Compound & Case & Theory & Remark & Result \\
\hline
Ge on In's site with added H near the interface of amorphous HfO2 on amorphous In2O3 & 3.1 Å into the amorphous In2O3 from interface 1 & HISS & one site in one model; includes a wider rearrangement of the stack; its depth differs with its charge; not checked against measurements & binding energy E$_b$ referenced to an isolated H atom, positive for a bound state, for the Fermi level at the valence band maximum of amorphous In$_2$O$_3$ 6.05 eV; binding energy of H relative to a free H atom (positive if bound), Fermi level at midgap of amorphous In$_2$O$_3$ 4.57 eV \\
V on Si's site with added H near the interface of nitrided SiO2 on the polar faces of 4H-SiC & 3.1 Å into the 4H-SiC from interface 1, the Si face, (0001), of 4H-SiC against nitrided SiO2 & r2SCAN & one site in one model; not checked against measurements & detachment energy of hydrogen as a free atom, with the charge state staying at +1 1.81 eV; detachment energy of hydrogen as a free atom, with the charge state staying at 0 1.40 eV; detachment energy of hydrogen as a free atom, with the charge state staying at -1 1.19 eV; binding energy relative to an isolated H atom (positive if bound) with the Fermi level at the 4H-SiC valence band maximum 2.39 eV; binding energy with respect to free atomic hydrogen for a mid-gap Fermi level in 4H-SiC (positive means favourable) 1.40 eV; binding energy relative to an isolated H atom with the Fermi level at the conduction band minimum of 4H-SiC (positive = bound) 1.69 eV \\
Pt on Si's site with added H near the interface of SiO2 on Si0.75Ge0.25(001) strained to Si & 3.4 Å into the Si0.75Ge0.25 from interface 1 & r2SCAN & one site in one model; not checked against measurements & energy cost of removing the bound H as a free atom with E$_F$ at the conduction band edge of Si$_{0.75}$Ge$_{0.25}$ 2.61 eV \\
O-deficient site (V_O) with added H close to the a-La$_2$O$_3$/a-SiO$_2$ interface & 2.4 Å into the amorphous La2O3 from interface 1 & HSE06 & one site in one model; a lower structure may be missing; the passivant doesn't stay bonded at the defect; an unsure charge correction; its depth differs with its charge; not checked against measurements & binding energy E$_b$ referenced to an isolated H atom, positive for a bound state, for the Fermi level at the valence band maximum of amorphous La$_2$O$_3$ 5.85 eV; binding energy of H relative to a free H atom (positive if bound), Fermi level at midgap of amorphous La$_2$O$_3$ 3.49 eV \\
B on Si's site with added H near the interface of pseudomorphic Si0.75Ge0.25 on Si(001) & 3.4 Å into the Si0.75Ge0.25 from interface 1 & HSE06 & one site in one model; not checked against measurements & binding energy with respect to free atomic hydrogen (positive if favorable) for a Fermi level at the Si$_{0.75}$Ge$_{0.25}$ valence band edge 2.01 eV; energy gain on capture of a neutral H atom from vacuum (Fermi level at the centre of the Si$_{0.75}$Ge$_{0.25}$ gap, positive if exothermic) 1.56 eV; energy cost of removing the bound H as a free atom with E$_F$ at the conduction band edge of Si$_{0.75}$Ge$_{0.25}$ 1.10 eV \\
N_O-H complex near the amorphous Al$_2$O$_3$/bixbyite In$_2$O$_3$(001) interface & 7.2 Å into the bixbyite In2O3 from interface 1 & HSE06 & one site in one model; the defect moves or rebonds away from this site; an unsure charge correction; the passivant doesn't stay bonded at the defect; a nearby site is lower; a lower state of another sort isn't counted; not checked against measurements & detachment energy of hydrogen as a free atom, with the charge state staying at +4 3.22 eV \\
N on O's site with added H near the interface of amorphous Al2O3 on β-Ga2O3(-201) & 1.1 Å into the β-Ga2O3 from interface 1 & r2SCAN & one site in one model; not checked against measurements & detachment energy of hydrogen as a free atom, with the charge state staying at 0 4.15 eV; binding energy (positive if bound) relative to a free H atom (Fermi level at mid-gap of β-Ga2O3) 4.15 eV; binding energy (positive if bound) relative to a free H atom (Fermi level at the CBM of β-Ga2O3) 3.29 eV \\
O-deficient site (V_O) with added H close to the a-HfO$_2$/a-Al$_2$O$_3$ interface & 0.1 Å into the amorphous Al2O3 from interface 1 & HISS & one site in one model; a lower structure may be missing; the passivant doesn't stay bonded at the defect; its depth differs with its charge; not checked against measurements & binding energy E$_b$ referenced to an isolated H atom, positive for a bound state, for the Fermi level at the valence band maximum of amorphous HfO$_2$ 6.19 eV; binding energy of H relative to a free H atom (positive if bound), Fermi level at midgap of amorphous HfO$_2$ 3.01 eV \\
substitutional nitrogen (N_O) with additional hydrogen near the a-Al$_2$O$_3$/a-InGa$_3$Zn$_2$O$_8$ heterointerface & 6.3 Å into the amorphous InGa3Zn2O8 from interface 1 & r2SCAN & one site in one model; not checked against measurements & detachment energy of hydrogen as a free atom, with the charge state staying at +1 3.97 eV; detachment energy of hydrogen as a free atom, with the charge state staying at 0 4.19 eV \\
S on Si's site with added H near the interface of Si3N4 on Si(001) & 3.3 Å into the Si from interface 1 & r2SCAN & one site in one model; not checked against measurements & detachment energy of hydrogen as a free atom, with the charge state staying at +2 1.21 eV; detachment energy of hydrogen as a free atom, with the charge state staying at +1 2.70 eV; binding energy referenced to a single H atom in vacuum (p-type limit with E$_F$ at the Si VBM, positive for exothermic binding) 2.07 eV; E$_{bind}$ (isolated H atom reference, E$_F$ = E$_V$ + E$_g$/2 of Si, > 0 if bound) 2.45 eV \\
O on N's site with added H near the interface of Al2O3 on GaN(0001) & 4.1 Å into the GaN from interface 1, the Ga face, (0001), of GaN against Al2O3 & HISS & one site in one model; not checked against measurements & detachment energy of hydrogen as a free atom, with the charge state staying at +1 -0.54 eV \\
interfacial In dangling bond backed by two As and one O, with H added, in Al$_2$O$_3$ on In-terminated InAs(001) & 0.5 Å into the InAs from interface 2, the lower cation-terminated (001) face of InAs against Al2O3 & r2SCAN & one site in one model; a nearby site is lower; a lower state of another sort isn't counted; a lower structure may be missing; not checked against measurements & binding energy with respect to free atomic hydrogen (positive if favorable) for a Fermi level at the InAs valence band edge 1.66 eV; energy gain on capture of a neutral H atom from vacuum (Fermi level at the centre of the InAs gap, positive if exothermic) 1.66 eV; energy cost of removing the bound H as a free atom with E$_F$ at the conduction band edge of InAs 1.66 eV \\
near-interface V_Ga-H defect in an Al$_2$SiO$_5$/GaN(0001) stack & 3.5 Å into the GaN from interface 1, the Ga face, (0001), of GaN against Al2SiO5 & HSE06 & one site in one model; not checked against measurements & detachment energy of hydrogen as a free atom, with the charge state staying at 0 4.86 eV; detachment energy of hydrogen as a free atom, with the charge state staying at -1 5.06 eV; detachment energy of hydrogen as a free atom, with the charge state staying at -2 5.07 eV; energy cost of removing the bound H as a free atom with E$_F$ at the conduction band edge of GaN 4.26 eV \\
Si-site Au complexed with H in the vicinity of the Si(001)–SiO$_2$ interface & 3.6 Å into the Si from interface 1 & r2SCAN & one site in one model; not checked against measurements & detachment energy of hydrogen as a free atom, with the charge state staying at +1 2.35 eV; detachment energy of hydrogen as a free atom, with the charge state staying at 0 2.49 eV; detachment energy of hydrogen as a free atom, with the charge state staying at -1 2.15 eV; detachment energy of hydrogen as a free atom, with the charge state staying at -2 2.21 eV; binding energy referenced to a single H atom in vacuum (p-type limit with E$_F$ at the Si VBM, positive for exothermic binding) 2.49 eV; E$_{bind}$ (isolated H atom reference, E$_F$ = E$_V$ + E$_g$/2 of Si, > 0 if bound) 2.41 eV \\